First-principles data

According to r2SCAN + T-matrix, the point defect Cr(C) in 4H-carborundum (P6_3mc) (4H polytype, quasi-cubic (k) C site, charge +1, 3 unpaired electrons, Cr relaxed off the site, like an interstitial beside a vacancy) (remark: not checked against measurements; the defect's scattering is probably a little low; a weak resonance can come from the cell's size; leaves out scattering by the defect's spin or reorientation) has a frequency of resonant phonon scattering of 4.4 THz.
At the r2SCAN + T-matrix level, interstitial Fe in C (Fd-3m) (charge +1, 1 unpaired electron) (remark: not checked against measurements; leaves out scattering by the defect's spin or reorientation) shows a frequency of resonant phonon scattering of 7.4 THz.
At the HSE06 (partly with r2SCAN force constants) + T-matrix level, Br on N's site in wurtzite AlN (P63mc) (charge +2) (remark: not checked against measurements; the defect's scattering is probably a little low; a weak resonance can come from the cell's size) shows a frequency of resonant phonon scattering of 4.1 THz.
According to HSE06 (partly with r2SCAN force constants) + T-matrix, the point defect Hf(In) in IGZO (R3m) (ordered model, charge +1) (remark: not checked against measurements; the defect's scattering is probably a little low; a weak resonance can come from the cell's size; the real, disordered material conducts heat much less well) has a frequency of resonant phonon scattering of 1.6 THz.
At the r2SCAN + T-matrix level, the point defect Sn(As) in cubic aluminium arsenide (charge -1) (remark: not checked against measurements; the defect's scattering is probably a little low; a weak resonance can come from the cell's size) shows a frequency of resonant phonon scattering of 2.2 THz.
At the PBEsol (partly with r2SCAN force constants) + T-matrix level, the point defect Zr(B) in cubic boron nitride (charge +1) (remark: not checked against measurements; the defect's scattering is probably a little low; a weak resonance can come from the cell's size; from a small supercell, whose images affect the defect strongly) shows a frequency of resonant phonon scattering of 4.4 THz.
At the PBEsol (partly with r2SCAN force constants) + T-matrix level, Sn on Ga's site in wurtzite GaN (P63mc) (charge +1) (remark: not checked against measurements; the defect's scattering is probably a little low; a weak resonance can come from the cell's size) shows a frequency of resonant phonon scattering of 3.7 THz.
According to HSE06 (partly with r2SCAN force constants) + T-matrix, the point defect Ga(Si) in beta-trisilicon tetranitride (charge -1) (remark: not checked against measurements; the defect's scattering is probably a little low; a weak resonance can come from the cell's size; this method makes the pure crystal's conductivity far too high) has a frequency of resonant phonon scattering of 5.2 THz.